DFT results

Within r2SCAN, the (110) surface of α-NaVO3 [C2/c] (13.8 Å film) is found to have an electron affinity χ of 4.0 eV.
A 2D form of rhombohedral HfSeH$_2$ [R-3m, rhombohedral] (3-layer) was studied in TASK, where its electron affinity χ equals 4.4 eV.
Within PBEsol, a (001) surface slab of Ba$_2$CuP$_2$O$_8$ (thickness ≈ 13 Å, Se substituted for the outermost O) is found to have an electron affinity χ of 5.9 eV.
The (10-11) facet of trigonal Rb$_2$Sb$_2$Al$_2$O$_7$ [P-3m1, trigonal] (d$_{slab}$ = 12.7 Å) was studied in PBEsol, where its electron affinity χ equals 2.8 eV.
Within r2SCAN, the (10-10) facet of trigonal LiGaPb$_2$O$_6$ [P-31m, trigonal] (d$_{slab}$ = 4.7 Å) is found to have an electron affinity χ of 5.6 eV.
Within r2SCAN, the (010) facet of monoclinic Ga$_2$NP [Cm, monoclinic] (d$_{slab}$ = 7.0 Å) is found to have an electron affinity χ of 4.1 eV.
The (010) facet of rhombohedral CdGa$_4$Bi$_4$S [R3m, rhombohedral] (d$_{slab}$ = 4.4 Å) was studied in HISS, where its electron affinity χ equals 3.5 eV.
A 2D form of InGeS$_3$ was studied in TM, where its electron affinity χ equals 4.4 eV.
Within vdW-DF2, the (11-20) surface of LaAuO [R-3m] (8.1 Å film) is found to have an electron affinity χ of 2.8 eV.
Br substituting for I (next to 1 Bi, 4 I, 4 O and 4 Y) in a sheet of YBiO2I2 (1 in 8) was studied in HSE06 (remark: doubtful), where its electron affinity χ equals 4.1 eV.
Within MS0, a (110)-oriented surface of ordered Rb0.2K0.8F [#12] (10.8 Å thick) is found to have an electron affinity χ of 0.7 eV.
Within HSE06, a Cl atom occupying a F lattice site (ClF) in a sheet of ZrP$_2$O$_6$F$_2$ (1/6 substitution) (remark: doubtful) is found to have an electron affinity χ of 2.9 eV.